Crystal & Symmetry & Theory & Net magnetic moment [μB per atom] \\
\hline
BiNbO$_4$ & Pnna, orthorhombic & DFT-r2SCAN & 0.00 \\
BaCdTe$_2$ & C2/c, monoclinic & DFT-HSE06 & 0.00 \\
CdIn3AsSe4 & P1 & r2SCAN+rVV10 & 0.00 \\
MgV4O9 & P4/n & r2SCAN+U & 0.00 \\